Crystal, Space group, Functional, Calculated least direct gap [eV]
Ac1 Cl2 Lu1 O2, Pmc2₁, r2SCAN, 5.20